Calculated properties

According to r²SCAN+D4, Xe [Im$\bar{3}$m] has an energy relative to fcc of 7.48 meV/atom.
According to DFT-LDA, Kr [Im$\bar{3}$m] has an energy relative to fcc of 8.95 meV/atom.